{"formula": "the Σ55 (9-52)[11-2] symmetric tilt grain boundary in bcc W", "xc": "RPBE", "remark": "the same calculation in r2SCAN missed its lab check", "GBE (grain boundary energy) [J/m^2]": 2.590}
{"formula": "(50-52) twin in TaN (WC prototype)", "xc": "RPBE", "remark": "not checked against measurements; a lower structure may exist", "GBE (grain boundary energy) [J/m^2]": 2.450}
{"formula": "Σ7 (21-30)[0001] symmetric tilt grain boundary in hcp Zr", "xc": "DFT-r2SCAN", "remark": "this method missed its lab check; r2SCAN puts another bulk phase lower; a lower structure may exist; may depend on the cell's size", "GBE (grain boundary energy) [J/m^2]": 0.507, "V_exc/A [angstrom]": 0.02}
{"formula": "asymmetric 46.4° grain boundary (12 -11 5)/(16 -3 -5) (Σ29) in fcc Al", "xc": "RPBE", "remark": "not checked against measurements; a lower structure may exist; sensitive to the k-points", "grain boundary energy (γ_gb) [J/m^2]": 0.47}
{"formula": "asymmetric 35.4° grain boundary (1 -4 1)/(-11 -4 5) (Σ27) in fcc Au", "xc": "RPBE", "remark": "not checked against measurements; sensitive to the k-points", "grain boundary energy (γ_gb) [J/m^2]": 0.37}
{"formula": "asymmetric 48.9° grain boundary (1 -4 0)/(-10 -2 7) (Σ51) in L12 Zr3Al", "xc": "DFT-PBEsol", "remark": "not checked against measurements; may depend on the cell's size", "grain boundary energy (γ_gb) [J/m^2]": 1.08}
{"formula": "Σ17(223)[1-10] STGB in rocksalt MgO", "xc": "DFT-r2SCAN", "remark": "not checked against measurements", "GBE (grain boundary energy) [J/m^2]": 2.396, "V_exc/A [angstrom]": 0.49}
{"formula": "hcp Hf (11-27)[1-100] symmetric tilt boundary", "xc": "DFT-r2SCAN", "remark": "this method missed its lab check; may depend on the cell's size", "grain boundary energy (γ_gb) [J/m^2]": 0.978, "excess volume divided by interface area, δV [angstrom]": 0.14}
{"formula": "Σ61 (650)[001] symmetric tilt grain boundary in diamond-cubic Si", "xc": "DFT-PBEsol", "remark": "not checked against measurements; may depend on the cell's size", "GBE (grain boundary energy) [J/m^2]": 0.521}
{"formula": "Σ17 (530)[001] symmetric tilt grain boundary in β-Sn", "xc": "DFT-PBEsol", "remark": "the same calculation in r2SCAN missed its lab check; may depend on the cell's size; the boundary is a wide layer", "GBE (grain boundary energy) [J/m^2]": 0.243}
{"formula": "Rh (fcc) Σ=3 asymmetric tilt boundary, GB planes (331)/(5 5 11), rotation axis [1-10]", "xc": "RPBE", "remark": "the same calculation in r2SCAN missed its lab check", "GBE (grain boundary energy) [J/m^2]": 0.596}
{"formula": "Σ17 (223)[1-10] symmetric tilt grain boundary in rock-salt ZrN", "xc": "DFT-r2SCAN", "remark": "not checked against measurements", "grain boundary energy (γ_gb) [J/m^2]": 1.982, "excess volume divided by interface area, δV [angstrom]": 0.48}
{"formula": "the Σ3 (55-1)/(117)[1-10] asymmetric tilt grain boundary in rock-salt TaC", "xc": "DFT-r2SCAN", "remark": "not checked against measurements; a lower structure may exist", "grain boundary energy (γ_gb) [J/m^2]": 1.77, "excess volume divided by interface area, δV [angstrom]": 0.10}
{"formula": "the (20-21)[1-210] symmetric tilt grain boundary in hcp Ru", "xc": "DFT-PBEsol", "remark": "the same calculation in r2SCAN missed its lab check", "GBE (grain boundary energy) [J/m^2]": 1.095}
{"formula": "Σ3 (22-1)/(001)[1-10] asymmetric tilt grain boundary in fluorite NiSi2", "xc": "DFT-r2SCAN", "remark": "not checked against measurements", "grain boundary energy (γ_gb) [J/m^2]": 0.653, "excess volume divided by interface area, δV [angstrom]": 0.25}
{"formula": "(211) twin boundary in rutile SnO2", "xc": "DFT-HSE06", "remark": "not checked against measurements", "GBE (grain boundary energy) [J/m^2]": 0.995}